DFT results

crystal & space group & system & theory & remark & result \\
\hline
NaInSe2 & R-3m & Hg substituting for In, 1 in 7 & PBEsol & doubtful: the moment doesn't fit the electron count, so bands are partly filled on this k-mesh & calculated widest DOS gap near the Fermi level E$_F$ 0.801 eV; calculated gap between the highest occupied and lowest unoccupied levels 0.000 eV \\
mitrofanovite Pt$_3$Te$_4$ & - & N$_{\mathrm{Te}}$ defect (site 2 of 2), sublattice concentration 1/16 & r2SCAN+D3(BJ) & - & substitution energy E$_{sub}$ 3.7 eV \\